{"compound": "zincblende InP", "space_group": "F-43m, no. 216", "system": "biaxial ε∥ = +2%, (110) plane", "method": "PBEsol", "energy relative to the unstrained cell [meV/atom]": 8.012, "mean in-plane stress, positive in tension [GPa]": 2.503}
{"compound": "Mg2V4CN", "space_group": "P-3m1", "method": "PBEsol", "phonon-limited resistivity at 300 K [μΩ cm]": 38.0}